amorphous Ga2O3, random O atom, defect-free / LAK with a full core hole on r2SCAN geometries (remark: such values missed their lab check; a learned potential made the glass) / O K-edge XAS leading-edge position at a cross section of 0.25 Mb, averaged across 32 absorbing sites, with 1 eV broadening and energies calibrated to the measured ZnO peak 532.85 eV / lowest O K-edge XAS onset energy among 32 sites (at a cross section of 0.25 Mb, broadened by 1 eV, aligned to the experimental ZnO peak) 532.23 eV / oxygen K-edge X-ray absorption threshold, highest of 32 sites, taken where the cross section reaches 0.25 Mb with 1 eV broadening and calibration against the measured peak of ZnO 533.77 eV / 1σ scatter of the O K-edge XAS onset over 32 sites 0.33 eV / O K-edge XAS onset energy averaged over the 28 sites coordinated by 3 Ga (at a cross section of 0.25 Mb, broadened by 1 eV, aligned to the experimental ZnO peak) 532.86 eV / O K-edge XAS onset energy averaged over the 4 sites coordinated by 4 Ga (at a cross section of 0.25 Mb, broadened by 1 eV, aligned to the experimental ZnO peak) 532.73 eV
a Ga dangling bond (backed by two As and one O) near the interface of Al2O3 on cation-terminated In0.5Ga0.5As(001), 0.5 Å into the In0.5Ga0.5As from interface 2, the lower cation-terminated (001) face of In0.5Ga0.5As against Al2O3, total charge 0, reaction: among the atoms of Ga• + HF, a step that breaks In-As, In-F, Al-O and O-H and forms Ga-F, In-H and Al-F / r2SCAN+rVV10 (remark: one path at one site in one model; not checked against measurements) / ΔE(∞), reactants and products each at infinite separation 0.33 eV
gaseous HfH(NMe2)3⁻, doublet, anion of: tris(dimethylamido)hydridohafnium / ωB97X-D3(BJ) (remark: more diffuse functions might bind the anion more; the ion is at best metastable) / Hirshfeld charge of the hafnium atom 0.34 e / Hirshfeld atomic charge of the terminal H on the Hf centre -0.26 e / minimum Hirshfeld charge of any NMe2 ligand -0.41 e / maximum Hirshfeld group charge q(NMe2) of an individual dimethylamido ligand -0.33 e / Hf Hirshfeld spin population 0.75 / Hirshfeld spin density on the terminal H of the central Hf atom 0.03
Al (space group Fm-3m), interstitial N, most stable site, N next to 4 Al, N taken from NH3 with release of H2 / PBEsol on rescaled r2SCAN geometries (remark: the same calculation in r2SCAN missed its lab check on heats of solution) / heat of solution without zero-point correction 0.36 eV / heat of solution with the ZPE correction calculated in r2SCAN -0.04 eV
the gas-phase dissociative electron attachment e⁻ + AlPhCl → AlPh + Cl⁻ / B2GP-PLYP-D3(BJ)//ωB97X-D3(BJ) (remark: not checked against measurements) / thermochemical threshold E_th(0 K) 0.09 eV
Pd (space group Fm-3m) / r²SCAN (remark: run without spin, though r2SCAN would give the crystal moments) / unit-cell edge length a 3.915 Å; vs experiment: a = 3.89 Å (fcc)
Ti on Au(111) in pseudomorphic registry, 2 monolayers / r2SCAN+rVV10 / work function, φ 4.12 eV / shortest interfacial bond length to substrate Au 2.78 Å / top-layer spin magnetic moment per atom (Hirshfeld, absolute value) 1.35 μB / first moment of the top layer's d-projected DOS relative to E_F 1.26 eV
HfSiO4 (space group I41/amd), Si on Hf's site, in its lowest form at each charge / HSE (remark: the supercell may bias an open shell's anisotropy; not checked against measurements) / ε(0/-1) − E_VBM at ΔV/V = +1.5% (hydrostatic) 4.936 eV / defect level E(0/-1) − E_v in the most stable orientation, uniaxially stressed along [100] to -1% strain 5.331 eV / defect level E(0/-1) − E_v in the most stable orientation, uniaxially stressed along [100] to +1% strain 5.026 eV